[rev-vdW-DF2] hydroxylated α-cristobalite SiO2(101) (single silanols, 4.9 OH/nm²), band of the symmetric N-C stretch of CH3 bonded to N (mixed with the rock of CH3 bonded to N; Si-N stretch of N bonded to two C and Si; the higher in wavenumber of 2 such; one mode per cell) at the reacting site after the step Hf-O-H* + SiH(NMe2)3 → Hf-O-SiH(NMe2)2* + HNMe2 (earlier: HfCl4 binds at O-H and loses Cl as HCl, then H2O replaces the grafted group's Cl with OH, releasing HCl (three times)), 1.6 nm² surface cell (remark: such values missed their lab check in r2SCAN+rVV10; the product may have lower forms): harmonic frequency = 992 1/cm